Calculated properties

crystal, symmetry, case, theory, shortest C–C distance [Å]
monoclinic Sr2TaNb4CO8, "C2, no. 5", widely separated impurity pair, r2SCAN, 4.878
La4Ni3CO7, C2, middle pair, r2SCAN, 3.416
triclinic In8PCAs6, "P1, no. 1", near pair, r2SCAN, 3.929
monoclinic Zn8CS7, "Cm, no. 8", near pair, r2SCAN, 3.317